BeFeCoSi in F-43m was studied in revPBE (remark: doubtful), where its mean density of states in a window of roughly ±0.4 eV centred on E_F equals 0.529 states/eV per atom.

potassium hexabromoselenate (K2SeBr6) in Fm-3m, no. 225 was studied in MACE-MPA-0 (machine-learned potential), where its formation enthalpy equals -1.06 eV atom⁻¹.

Sn2Ge2SSeTe2 in Pm (2 + 2 superlattice) was studied in LDA (remark: doubtful: the gap is so narrow that the bands may be inverted), where its effective mass of electrons equals 0.21 m_0.

Within GGA-PBE, IrCo in R-3m, no. 166 (2 + 2 superlattice) is found to have a mean density of states in a window of roughly ±0.4 eV centred on E_F of 1.253 states/eV per atom, a spin polarization near E_F of -27.72 %, a largest on-site spin moment of 1.673 Bohr magnetons, an intraband plasma frequency ω_p (isotropic average) of 6.849 eV, an unscreened plasma energy in the basal plane of 7.182 eV and an unscreened plasma frequency along c of 6.130 eV.

Within PBE+D4, a nanosheet of bismuth selenide (Bi2Se3) (two layers, turned 180°, Se over Bi) is found to have a theoretical electronic band gap of 0.59 eV.

ordered AlAs0.5P0.5 in P3m1, no. 156 (3 + 3 superlattice) was studied in r²SCAN, where its harmonic mean of the directional hole effective masses equals 0.397 m_0.

A nanosheet of molybdenum diselenide (MoSe2) (two layers, turned 180°, Se over Mo) was studied in r²SCAN+rVV10, where its electron affinity (EA) equals 4.07 eV.

Zr2TiHfN4 in P2/m, no. 10 (2 + 2 superlattice) was studied in GGA-PBE, where its crystallographic density D_x equals 8.417 g/cm³, its average nearest-neighbor distance equals 2.221 Å, its lattice parameter along the a axis equals 5.527 Å, its unit-cell parameter b equals 3.189 Å, its lattice parameter c equals 10.57 Å and its interaxial angle β in the conventional cell equals 100.0 °.

ordered GaAs0.5P0.5 in P-4m2, no. 115 (3 + 3 superlattice) was studied in GFN1-xTB (tight binding), where its volume per atom equals 23.2 Å³ per atom.

wurtzite GaN in P63mc was studied in GGA-PBE, where its lattice parameter along the a axis equals 3.219 Å, its lattice parameter c equals 5.244 Å, its crystallographic density D_x equals 5.909 g/cm³, its average nearest-neighbor distance equals 1.968 Å and its mean bond length at the Ga site for 4-fold coordination equals 1.970 Å. In experiments on it, a = 3.18, c = 5.17 Å and the density is 6.1 g/cm³ (wurtzite, 300 K).

Mg6SSe5 in Cm, no. 8 was studied in GGA-PBE, where its volume per atom equals 26.2 Å³ per atom.

Fe2CoPt3NiRh in Pmm2 (1 + 1 superlattice) was studied in rSCAN, where its magnetic moment equals 1.37 Bohr magnetons per atom.

TaMoW6 in R-3m (1 + 1 superlattice) was studied in r²SCAN, where its volume per atom equals 16.1 Å³ per atom.

Within HSE06@PBE, NaKH2O2 in Pm, no. 6 is found to have a theoretical electronic band gap of 4.66 eV.

Within rVV10, a nanosheet of indium(III) telluride (In2Te3) (two layers, parallel, Te over In) is found to have a mean density of states in a window of roughly ±0.2 eV centred on E_F of 0.553 states/eV per atom.

Within PET-OMat-S (machine-learned potential), NiCoFe2Mn2 in P4mm, no. 99 (1 + 1 superlattice) is found to have a volume per atom of 11.7 Å³ per atom.